We ran PBEsol on the band of the bend of OH bonded to Hf and Ti (one mode per cell) at the reacting site after the step Hf-O-H* + TiCl4 → Hf-O-TiCl3* + HCl (earlier: HfCl4 binds at O-H and loses Cl as HCl, then H2O replaces the grafted group's Cl with OH, releasing HCl (three times)) on α-cristobalite SiO₂(101) surface with 4.9 single silanol groups per nm² (1.6 nm² cell) (remark: such values missed their lab check in r2SCAN+rVV10; the product may have lower forms) and found that its harmonic frequency is 738 cm-1.